Computed values

With r2SCAN+U, we obtain for PbMn<sub>15</sub>O<sub>4</sub>F<sub>24</sub> (space group Cm, #8) a maximum atomic magnetic moment μ<sub>max</sub> of 4.22 μB, a J<sub>s</sub> of 0.00 T and an energy advantage of parallel spin alignment over the best alternative arrangement of -23 meV per magnetic atom. With HSE06, we obtain for PdGa<sub>2</sub> (space group Fm-3m, #225) a computed VBM–CBM gap of 0.00 eV. With r²SCAN, we obtain for a (110) slab of Al<sub>2</sub>GeSe (space group I-42d, #122) an adsorption energy of intact H<sub>2</sub> (r²SCAN) of -0.05 eV. Calculations on Sr<sub>3</sub>AlSb<sub>3</sub> (space group Cmce, #64) with DD-RSH-CAM with spin-orbit coupling yield a computed VBM–CBM gap of 0.93 eV. As measured, it has a band gap of 0.7 eV. With HSE06, we obtain for Mn16PtCr7O32 (space group P-1) a mean atomic volume of 10.9 Å³ per atom. With TASK, we obtain for NaCuO<sub>2</sub> (space group C2/m, #12) an excess of the minimum direct energy gap over E<sub>g</sub> (DFT, TASK functional) of 0.42 eV. Calculations on YPdSn (space group Pnma, #62) with r²SCAN yield a heat of formation of -0.99 eV/atom. With HSE06, we obtain for Mg4InAl3Cr4S16 (space group P2/m) a maximum atomic magnetic moment μ<sub>max</sub> of 2.85 μB, a J<sub>s</sub> of 0.00 T and an energy advantage of parallel spin alignment over the best alternative arrangement of -6 meV per magnetic atom. Calculations on the (211) surface of TiNiZn2 (space group Fm-3m) (no spin) with r²SCAN yield a vacuum work function of 4.28 eV. With r2SCAN+rVV10, we obtain for the (101) surface of Mg2Zn3SeS4 (space group I-4m2) a surface energy γ of 0.78 J/m². Calculations on the (010) surface of KGe3Te4 (space group Cmmm) with r2SCAN+rVV10 yield a vacuum work function of 4.46 eV. Calculations on Pr4Rh3Cu (space group Pmm2) with r2SCAN+rVV10 yield an a-axis plasma frequency of 4.02 eV, a plasma energy along the b direction of 3.90 eV, an ω<sub>p</sub>,c of 3.46 eV and a plasma frequency maximized over polarization directions of 4.02 eV. Calculations on a (411) slab of Y<sub>4</sub>Sb<sub>3</sub> (space group I-43d, #220) with r²SCAN yield a surface energy γ of 0.95 J/m². Calculations on the (110) surface of Hf2RuOs (space group Fm-3m) with the study of adsorption in HSE06+D4 (starting from r2SCAN's structures) yield an adsorption energy ΔE_H calculated with HSE06+D4 of -1.43 eV. With r²SCAN, we obtain for a (100) slab of D03 Fe<sub>3</sub>Co (space group Fm-3m, #225) a surface energy γ of 2.74 J/m². With r2SCAN+rVV10, we obtain for a (010) slab of MgAl<sub>2</sub>SiN<sub>4</sub> (space group Pmn2<sub>1</sub>, #31) an ionization potential of 5.07 eV.